Simulation summary

Task: estimate the rev-vdW-DF2 result for CH2C(CH)O on the (10-11) surface of ruthenium.
Answer: nearest-neighbour C_ads–Ru_surf distance 2.10 Å, nearest-neighbour O_ads–Ru_surf distance 2.06 Å, r_max(C–H), adsorbate-internal bonds 1.10 Å, maximum C-C bond length within the adsorbate 1.46 Å and C-O bond length of the adsorbed species 1.37 Å